Simulation summary

According to LDA, Bi2RuVO6 (P4/mmm, #123) (remark: doubtful: it includes the strain energy of another functional's geometry) has a formation enthalpy of -1.50 eV per atom.